Simulation summary

r2SCAN predicts that a dilute Fe impurity in hexagonal ScRh₆P₄ (P6̄) (remark: it replaces Rh) has a ΔH_sol at saturation of 0.02 eV, a solute-induced volume change of -3.5 Å³ per solute atom and an impurity magnetic moment of 1.6 μB.
HSE06 gives a (101̄1) slab of rhombohedral Cs₃Tl₂Cl₉ (cesium nonachlorodithallate(III)) (R3̄c) (terminated by Cl (out of CsCl₃) over CsCl₂ (out of CsCl₃) and Tl, from the bulk band edges) a CBM depth below vacuum of 4.84 eV.
HSE06 predicts that a (11̄0) slab of triclinic Y₃CuO₆ (P1̄) (terminated by O over O and O, from the bulk band edges) has a CBM depth below vacuum of 4.74 eV.
r2SCAN with HSE06 band edges gives P at the S position (P_{S}) in monoclinic Sc₂S₃ (scandium(III) sulfide) (C2/m) (site 8j at 0.25 0.34 0.76) a number of unpaired spins in charge state +3 of 0.00, a number of unpaired spins in charge state +1 of 0.00, a number of unpaired spins in charge state 0 of 1 and a number of unpaired spins in charge state -1 of 0.00.
r2SCAN+rVV10 gives a small electron polaron in tetragonal MgZnSe₂ (I4̄2d) (remark: no self-trapped carrier was found) a polaron self-trapping energy of 0.00 eV.
r2SCAN with HSE06 band edges predicts that Li on Zn's site in MgZn2S3 (Imm2) has a zero-phonon transition energy for electron capture by the q = 0 defect of 3.11 eV, a relaxation energy E_rel (electron capture, initial charge 0) of 0.63 eV, a mean phonon energy ħω for electron capture at q = 0 of 30 meV, a HR factor S, lower limit (e⁻ capture, charge state 0) of 20.9, a classical electron capture barrier for charge state 0 of 2.43 eV and a PL band maximum ħω_max for radiative capture of a CBM electron in charge state 0 of 2.48 eV.
DD-RSH-CAM predicts that H in an interstitial position (Hᵢ) in orthorhombic Ag₂GeS₃ (Cmc2₁) has a (+1/-1) charge transition level above the VBM of 1.59 eV and a (+1/-1) charge transition level below the CBM of 0.47 eV.
r2SCAN gives a neutral vacancy on the O sublattice (V_{O}) in tetragonal SrCu₂O₂ (I4₁/amd) (O-rich) a defect formation enthalpy ΔH_f of 4.23 eV.
r2SCAN with HSE06 band edges predicts that F at the O position (F_{O}) in cubic Hf₃GeO₈ (P4̄3m) (site 4e at 0.7 0.7 0.7) has a number of unpaired spins in charge state +1 of 0.00 and a number of unpaired spins in charge state 0 of 1.
r2SCAN with HSE06 band edges gives In at the Cd position (In_{Cd}) in monoclinic CdPtGeO₅ (C2/c) (in equilibrium with the phases into which the crystal would decompose) (remark: further charges may be stable) a defect formation energy with E_F halfway between the VBM and CBM of 1.70 eV.
r2SCAN+U gives the (001) surface of Co(VO)2(PO4)2 (P21/c) (ending in O over half a plane of P and 2 O) a vertical relaxation of surface oxygen (negative towards the centre of the slab) of -0.11 angstrom.
r2SCAN with HSE06 band edges gives Fe at the Ca position (Fe_{Ca}) in α-calcium hydride (remark: further charges may be stable) a PL FWHM (300 K, electron capture, initial charge +1) of 0.68 eV.